polar orthorhombic (Pca2_1) Hf₀.₅Zr₀.₅O₂, La on 6.25% of cation sites, Al on 6.25% of cation sites, compensating O vacancies on 3.12% of O sites (cell and ions relaxed to zero stress, single Hf₁₄Zr₁₄La₂Al₂O₆₂ SQS cell, single-domain state, 1 along the long axis, 3 along P measured from the fluorite phase) was studied in r²SCAN+rVV10 (remark: not checked against measurements; the polar phase is strongly distorted), where its C11 equals 299 GPa, its C22 equals 364 GPa, its C33 equals 367 GPa, its C23 equals 129 GPa, its C13 equals 104 GPa and its C12 equals 126 GPa.
polar orthorhombic (Pca21) HfO₂ with Ba on 6.25% of the cation sites and compensating vacancies on 3.12% of the O sites (one Hf₃₀Ba₂O₆₂ quasi-random supercell as a single-domain (001) film, equibiaxial strain of +2%, Voigt axes set with 1 on the long axis and 3 on the polarization vector counted from the fluorite structure) was studied in GGA-PBEsol (remark: not checked against measurements), where its C11 equals 219 GPa, its C22 equals 293 GPa, its C33 equals 302 GPa, its C23 equals 83 GPa, its C13 equals 60 GPa and its C12 equals 54 GPa.
Within r²SCAN+rVV10, polar orthorhombic (Pca21) HfO2 with Zr on 25% of the cation sites, with the dopants filling adjacent cation planes in turn, normal to the polar phase's b axis (stress-free, Hf24Zr8O64 cell, single domain, axis 1 the long one and 3 along the polarization as counted from fluorite) (remark: not checked against measurements) is found to have a C11 of 405 GPa, a C22 of 412 GPa, a C33 of 399 GPa, a C23 of 133 GPa, a C13 of 118 GPa and a C12 of 157 GPa.
selenium-substituted Zn₀.₆₇Mg₀.₃₃O in the wurtzite structure at an anion-site concentration of 8.33% (zero stress, one Zn₃₂Mg₁₆O₄₄Se₄ special quasirandom structure (SQS), single-domain) was studied in GGA-PBEsol (remark: not checked against measurements), where its C11 equals 180 GPa, its C12 equals 103 GPa, its C13 equals 92 GPa, its C33 equals 181 GPa and its C44 equals 38 GPa.
phosphorus-substituted AlN in the wurtzite structure at an anion-site concentration of 8.33% (fully relaxed Al₄₈P₄N₄₄ supercell, single-domain) was studied in r²SCAN (remark: not checked against measurements), where its C11 equals 365 GPa, its C12 equals 130 GPa, its C13 equals 95 GPa, its C33 equals 358 GPa and its C44 equals 109 GPa.
wurtzite AlN with Ca on 16.7% of the cation sites and Zr on 16.7% of the cation sites ((0001) film at -1% biaxial strain, one quasi-random Al32Ca8Zr8N48 cell, single domain) was studied in r²SCAN (remark: not checked against measurements), where its C11 equals 272 GPa, its C12 equals 133 GPa, its C13 equals 117 GPa, its C33 equals 239 GPa and its C44 equals 74 GPa.
Within DFT-LDA, polar orthorhombic (Pca21) ZrO2 with Al on 6.25% of the cation sites, Si on 3.12% of the cation sites and compensating vacancies on 1.56% of the O sites (stress-free, one quasi-random Zr29Al2SiO63 cell, single domain, axis 1 the long one and 3 along the polarization as counted from fluorite) (remark: not checked against measurements; the polar phase is strongly distorted) is found to have a C11 of 332 GPa, a C22 of 391 GPa, a C33 of 405 GPa, a C23 of 144 GPa, a C13 of 119 GPa and a C12 of 138 GPa.
wurtzite AlN with Lu on 25% of the cation sites (stress-free, one quasi-random Al36Lu12N48 cell, single domain) was studied in r²SCAN+rVV10 (remark: not checked against measurements), where its C11 equals 309 GPa, its C12 equals 140 GPa, its C13 equals 125 GPa, its C33 equals 262 GPa and its C44 equals 97 GPa.
Mg and Ti co-doped wurtzite GaN (4.17% and 4.17% of cation sites, respectively) (zero stress, one Ga₄₄Mg₂Ti₂N₄₈ special quasirandom structure (SQS), single-domain) was studied in DFT-LDA (remark: not checked against measurements), where its C11 equals 349 GPa, its C12 equals 139 GPa, its C13 equals 105 GPa, its C33 equals 378 GPa and its C44 equals 91 GPa.
Within r²SCAN, Zn and Zr co-doped wurtzite GaN (16.7% and 16.7% of cation sites, respectively) ((0001) film, 0% biaxial strain, one Ga₃₂Zn₈Zr₈N₄₈ SQS, single-domain) (remark: not checked against measurements) is found to have a C11 of 290 GPa, a C12 of 133 GPa, a C13 of 112 GPa, a C33 of 267 GPa and a C44 of 76 GPa.
Within DFT-LDA, AlN (wurtzite, overall cation-site occupancy: Mg 12.5%, Zr 12.5%, adjacent basal planes filled with dopants in turn) (fully relaxed Al₃₆Mg₆Zr₆N₄₈ supercell, single-domain) (remark: not checked against measurements) is found to have a C11 of 326 GPa, a C12 of 126 GPa, a C13 of 118 GPa, a C33 of 305 GPa and a C44 of 70 GPa.
wurtzite Al₀.₆₇Sc₀.₃₃N with Zn on 8.33% of the cation sites and O on 8.33% of the anion sites (zero stress, one Al₂₈Sc₁₆Zn₄N₄₄O₄ special quasirandom structure (SQS), single-domain) was studied in r²SCAN+rVV10 (remark: not checked against measurements), where its C11 equals 299 GPa, its C12 equals 156 GPa, its C13 equals 129 GPa, its C33 equals 185 GPa and its C44 equals 100 GPa.
polar o-phase (Pca21) ZrO₂ containing uncompensated O vacancies at a site concentration of 3.12% (Zr₃₂O₆₂ cell, single-domain (001) film at 0% equibiaxial strain, index 1 for the long axis and 3 for the direction of polarization with respect to fluorite) was studied in r²SCAN+rVV10 (remark: not checked against measurements), where its C11 equals 371 GPa, its C22 equals 370 GPa, its C33 equals 335 GPa, its C23 equals 117 GPa, its C13 equals 108 GPa and its C12 equals 149 GPa.
polar orthorhombic (Pca21) HfO₂ with Y on 6.25% of the cation sites and Nb on 6.25% of the cation sites (one Hf₂₈Y₂Nb₂O₆₄ quasi-random supercell as a single-domain (001) film, equibiaxial strain of -2%, Voigt axes set with 1 on the long axis and 3 on the polarization vector counted from the fluorite structure) was studied in r²SCAN+rVV10 (remark: not checked against measurements), where its C11 equals 467 GPa, its C22 equals 418 GPa, its C33 equals 426 GPa, its C23 equals 154 GPa, its C13 equals 146 GPa and its C12 equals 203 GPa.
Within DFT-LDA, Zn-substituted wurtzite Al₀.₆₇Sc₀.₃₃N, 18.8% on cation sites, with 6.25% of N sites vacant to compensate (zero stress, one Al₂₃Sc₁₆Zn₉N₄₅ special quasirandom structure (SQS), single-domain) (remark: not checked against measurements) is found to have a C11 of 249 GPa, a C12 of 143 GPa, a C13 of 119 GPa, a C33 of 148 GPa and a C44 of 82 GPa.
polar orthorhombic (Pca21) HfO₂ with Nd on 6.25% of the cation sites and compensating vacancies on 1.56% of the O sites (cell and ions relaxed to zero stress, single Hf₃₀Nd₂O₆₃ SQS cell, single-domain state, 1 along the long axis, 3 along P measured from the fluorite phase) was studied in DFT-LDA (remark: not checked against measurements), where its C11 equals 396 GPa, its C22 equals 387 GPa, its C33 equals 378 GPa, its C23 equals 132 GPa, its C13 equals 130 GPa and its C12 equals 161 GPa.
Within DFT-LDA, Mg and Si co-doped wurtzite GaN (16.7% and 16.7% of cation sites, respectively) ((0001) film, -2% biaxial strain, one Ga₃₂Mg₈Si₈N₄₈ SQS, single-domain) (remark: not checked against measurements) is found to have a C11 of 376 GPa, a C12 of 162 GPa, a C13 of 109 GPa, a C33 of 406 GPa and a C44 of 87 GPa.
polar orthorhombic (Pca21) HfO₂ with Yb on 6.25% of the cation sites and compensating vacancies on 1.56% of the O sites (cell and ions relaxed to zero stress, single Hf₃₀Yb₂O₆₃ SQS cell, single-domain state, 1 along the long axis, 3 along P measured from the fluorite phase) was studied in HSE (remark: not checked against measurements), where its C11 equals 364 GPa, its C22 equals 405 GPa, its C33 equals 404 GPa, its C23 equals 131 GPa, its C13 equals 107 GPa and its C12 equals 142 GPa.
Within DFT-LDA, polar orthorhombic (Pca21) HfO₂ with Gd on 6.25% of the cation sites and compensating vacancies on 1.56% of the O sites (one Hf₃₀Gd₂O₆₃ quasi-random supercell as a single-domain (001) film, equibiaxial strain of -1%, Voigt axes set with 1 on the long axis and 3 on the polarization vector counted from the fluorite structure) (remark: not checked against measurements) is found to have a C11 of 433 GPa, a C22 of 400 GPa, a C33 of 404 GPa, a C23 of 144 GPa, a C13 of 146 GPa and a C12 of 188 GPa.
polar orthorhombic (Pca21) HfO2 with Ga on 18.8% of the cation sites and compensating vacancies on 4.69% of the O sites (stress-free, one quasi-random Hf26Ga6O61 cell, single domain, axis 1 the long one and 3 along the polarization as counted from fluorite) was studied in r²SCAN (remark: not checked against measurements), where its C11 equals 277 GPa, its C22 equals 345 GPa, its C33 equals 332 GPa, its C23 equals 112 GPa, its C13 equals 78 GPa and its C12 equals 117 GPa.
AlN (wurtzite), In content 16.7% of cation sites ((0001) film, -1% biaxial strain, one Al₄₀In₈N₄₈ SQS, single-domain) was studied in GGA-PBEsol (remark: not checked against measurements), where its C11 equals 355 GPa, its C12 equals 143 GPa, its C13 equals 106 GPa, its C33 equals 362 GPa and its C44 equals 92 GPa.
Within GGA-PBEsol, polar orthorhombic (Pca21) Hf₀.₅Zr₀.₅O₂ with La on 6.25% of the cation sites and compensating vacancies on 1.56% of the O sites (one Hf₁₅Zr₁₅La₂O₆₃ quasi-random supercell as a single-domain (001) film, equibiaxial strain of -1%, Voigt axes set with 1 on the long axis and 3 on the polarization vector counted from the fluorite structure) (remark: not checked against measurements) is found to have a C11 of 376 GPa, a C22 of 356 GPa, a C33 of 368 GPa, a C23 of 130 GPa, a C13 of 125 GPa and a C12 of 158 GPa.
Within DFT-LDA, Ga₀.₇₅Sc₀.₂₅N (wurtzite), Gd content 12.5% of cation sites (zero stress, one Ga₃₀Sc₁₂Gd₆N₄₈ special quasirandom structure (SQS), single-domain) (remark: not checked against measurements) is found to have a C11 of 255 GPa, a C12 of 145 GPa, a C13 of 125 GPa, a C33 of 201 GPa and a C44 of 72 GPa.
Sr and Zr co-doped wurtzite GaN (12.5% and 12.5% of cation sites, respectively) (zero stress, one Ga₃₆Sr₆Zr₆N₄₈ special quasirandom structure (SQS), single-domain) was studied in r²SCAN (remark: not checked against measurements), where its C11 equals 245 GPa, its C12 equals 118 GPa, its C13 equals 102 GPa, its C33 equals 250 GPa and its C44 equals 65 GPa.
Zn and Ta co-doped wurtzite AlN (33.3% and 16.7% of cation sites, respectively) (zero stress, one Al₂₄Zn₁₆Ta₈N₄₈ special quasirandom structure (SQS), single-domain) was studied in DFT-LDA (remark: not checked against measurements; linear only in small strains), where its C11 equals 298 GPa, its C12 equals 143 GPa, its C13 equals 127 GPa, its C33 equals 219 GPa and its C44 equals 79 GPa.
polar orthorhombic ZrO₂ (space group 29) with a cation-site C fraction of 3.12% (cell and ions relaxed to zero stress, single Zr₃₁CO₆₄ SQS cell, single-domain state, 1 along the long axis, 3 along P measured from the fluorite phase) was studied in DFT-LDA (remark: not checked against measurements), where its C11 equals 381 GPa, its C22 equals 374 GPa, its C33 equals 372 GPa, its C23 equals 131 GPa, its C13 equals 128 GPa and its C12 equals 154 GPa.
Within HSE, polar orthorhombic (Pca21) Hf0.5Zr0.5O2 with V on 12.5% of the cation sites and compensating vacancies on 3.12% of the cation sites (stress-free, one quasi-random Zr14Hf13V4O64 cell, single domain, axis 1 the long one and 3 along the polarization as counted from fluorite) (remark: not checked against measurements; the polar phase is strongly distorted) is found to have a C11 of 166 GPa, a C22 of 302 GPa, a C33 of 277 GPa, a C23 of 104 GPa, a C13 of 32 GPa and a C12 of 80 GPa.
Zn and Ge co-doped wurtzite GaN (8.33% and 8.33% of cation sites, respectively) (zero stress, one Ga₄₀Zn₄Ge₄N₄₈ special quasirandom structure (SQS), single-domain) was studied in GGA-PBEsol (remark: not checked against measurements), where its C11 equals 334 GPa, its C12 equals 126 GPa, its C13 equals 92 GPa, its C33 equals 367 GPa and its C44 equals 88 GPa.
Al₀.₆₇Sc₀.₃₃N (wurtzite), La content 16.7% of cation sites ((0001) film, +1% biaxial strain, one Al₂₄Sc₁₆La₈N₄₈ SQS, single-domain) was studied in GGA-PBEsol (remark: not checked against measurements), where its C11 equals 197 GPa, its C12 equals 121 GPa, its C13 equals 111 GPa, its C33 equals 169 GPa and its C44 equals 73 GPa.
Within HSE, wz-Al₀.₈₃Sc₀.₁₇N with O impurities on 12.5% of anion lattice sites, compensated by vacancies on 4.17% of cation lattice sites (zero stress, one Al₃₈Sc₈N₄₂O₆ special quasirandom structure (SQS), single-domain) (remark: not checked against measurements) is found to have a C11 of 322 GPa, a C12 of 134 GPa, a C13 of 122 GPa, a C33 of 246 GPa and a C44 of 103 GPa.
polar orthorhombic (Pca21) Hf0.5Zr0.5O2 with Sc on 6.25% of the cation sites and compensating vacancies on 1.56% of the O sites ((111) film at +1% biaxial strain, one quasi-random Hf15Zr15Sc2O63 cell, single domain, axis 1 the long one and 3 along the polarization as counted from fluorite) was studied in GGA-PBEsol (remark: not checked against measurements), where its C11 equals 339 GPa, its C22 equals 370 GPa, its C33 equals 372 GPa, its C23 equals 122 GPa, its C13 equals 102 GPa and its C12 equals 131 GPa.
Within GGA-PBEsol, polar orthorhombic (Pca21) HfO2 with Y on 12.5% of the cation sites and F on 6.25% of the anion sites (stress-free, one quasi-random Hf28Y4O60F4 cell, single domain, axis 1 the long one and 3 along the polarization as counted from fluorite) (remark: not checked against measurements) is found to have a C11 of 373 GPa, a C22 of 371 GPa, a C33 of 369 GPa, a C23 of 130 GPa, a C13 of 119 GPa and a C12 of 148 GPa.